Calculated properties

| compound | case | method | remark | cobalt 2p3/2 core-electron binding energy shift (ΔCEBE) from the same level in the substrate [eV] |
|---|---|---|---|---|
| bare Co(0001) surface | surface Co atom (bonded to H and 9 Co, and to S of the adsorbate; 0.1 Å above the adsorbate-free surface's top heavy atom) beside reacted PhSH (split into C6H5S (on Co) and H (on Co)), coverage 1.19 per nm² | RPBE ΔSCF on r²SCAN+rVV10 geometries | its lab check passed, but had no case like this; other products may be lower; about the mean of a spin-split line | -0.11 |